Task: estimate the r2SCAN+D3(BJ)-ATM result for a neutral Ga-on-Ir antisite (site 1 of 3) in Ir5GaAl4 (P4/mmm) (40-atom cell, from the pure elements).
Answer: defect formation enthalpy ΔHf 2.95 eV

Q: What does DFT-PBEsol give for a neutral S vacancy (site 2 of 3) in PbCd5S3Te3 (Cm) (36-atom cell, from the pure elements)?
A: The defect formation enthalpy ΔHf is 2.92 eV.

Q: What does PET-OMAD-S (machine-learned potential) give for the Ta(i)^{×} defect in TaAl (P63/mmc) (supercell size: 36 atoms, chemical potential limit: Ta-rich)?
A: The defect formation enthalpy ΔHf is 3.83 eV.

Task: estimate the MACE-MPA-0 (machine-learned potential) result for the V(Rb)^{×} defect in Rb2GeAs2 (Ibam) (vs. pure elements, 30 atoms/cell).
Answer: defect formation enthalpy ΔHf 1.14 eV